[ωB97M-V/C-PCM//B3LYP-D4 with no outer waters] aqueous-phase reaction of [Cd(CH₂N₅)(H₂O)₅]⁺ with CH₂N₅⁻ giving [Cd(CH₂N₅)₂(H₂O)₄] + H₂O, ligand, in any protonation state: 5-aminotetrazolate (remark: the same calculation in ωB97M-V/SMD missed its lab check): lg K for complex formation at 25 °C = 5.3
[LC-ωPBE-D3(BJ)/SMD//B3LYP-D4 with no outer waters] the aqueous equilibrium [Cr(H3SiO4)(H2O)5]²⁺ + H3SiO4⁻ ⇌ [Cr(H3SiO4)2(H2O)4]⁺ + H2O, ligand, in any protonation state: silicate (remark: the same calculation in ωB97M-V/SMD missed its lab check; the method's mean absolute error on like measurements is 10.4 log units): lg K for complex formation at 25 °C = 18.7
[r2SCAN-D4/SMD//B3LYP-D4 with 12 explicit outer waters] aqueous equilibrium [Pb(SO4)(H2O)3] + SO4²⁻ + H2O ⇌ [Pb(SO4)2(H2O)4]²⁻, ligand, in any protonation state: sulfate (remark: the same calculation in ωB97M-V/SMD missed its lab check; the method's mean absolute error on like measurements is 2.9 log units): lg K for complex formation at 25 °C = 2.5
[r2SCAN-D4/SMD//B3LYP-D4 with 12 explicit outer waters] aqueous-phase conversion of [Rh(H₂O)₆]³⁺ to [Rh(C₃H₂O₄)(H₂O)₄]⁺ by uptake of C₃H₂O₄²⁻ and loss of 2 H₂O, ligand, in any protonation state: malonate (remark: the same calculation in ωB97M-V/SMD missed its lab check; the method's mean absolute error on like measurements is 2.9 log units): lg K for complex formation at 25 °C = 16.3
[LC-ωPBE-D3(BJ)/SMD//B3LYP-D4 with no outer waters] reaction [Hg(NH₂OH)(H₂O)₅]²⁺ + NH₂OH ⇌ [Hg(NH₂OH)₂(H₂O)₃]²⁺ + 2 H₂O in aqueous solution, ligand, in any protonation state: hydroxylamine (remark: the same calculation in ωB97M-V/SMD missed its lab check; the method's mean absolute error on like measurements is 10.4 log units): lg K for complex formation at 25 °C = 9.7
[PBE0-D3(BJ)/SMD//B3LYP-D4 with 12 explicit outer waters] aqueous-phase conversion of [Ir(H₂O)₆]³⁺ to [Ir(C₂O₄)(H₂O)₄]⁺ by uptake of C₂O₄²⁻ and loss of 2 H₂O, ligand, in any protonation state: oxalate (remark: the same calculation in ωB97M-V/SMD missed its lab check; the method's mean absolute error on like measurements is 3.3 log units): lg K for complex formation at 25 °C = 12.9
[r2SCAN-D4/SMD//B3LYP-D4 with 12 explicit outer waters] reaction [Fe(H₂O)₆]³⁺ + C₆H₁₅NO₃ ⇌ [Fe(C₆H₁₅NO₃)(H₂O)₅]³⁺ + H₂O in aqueous solution, ligand, in any protonation state: triethanolamine (remark: the same calculation in ωB97M-V/SMD missed its lab check; the method's mean absolute error on like measurements is 2.9 log units): lg K for complex formation at 25 °C = 9.2
[LC-ωPBE-D3(BJ)/SMD//B3LYP-D4 with no outer waters] reaction of [Ru(C₅H₇O₂)(H₂O)₄]²⁺ with C₅H₇O₂⁻ in water to give [Ru(C₅H₇O₂)₂(H₂O)₂]⁺ and 2 H₂O, ligand, in any protonation state: acetylacetonate (remark: the same calculation in ωB97M-V/SMD missed its lab check; the method's mean absolute error on like measurements is 10.4 log units): lg K for complex formation at 25 °C = 24.1
[ωB97M-V/SMD//B3LYP-D4 with no outer waters] [Au(C₂O₄)(H₂O)₂]⁺(aq) + C₂O₄²⁻(aq) ⇌ [Au(C₂O₄)₂]⁻(aq) + 2 H₂O, ligand, in any protonation state: oxalate (remark: this method missed its lab check; the method's mean absolute error on like measurements is 9.3 log units): lg K for complex formation at 25 °C = 28.3, ΔG°_rxn(25 °C) = -161.7 kJ/mol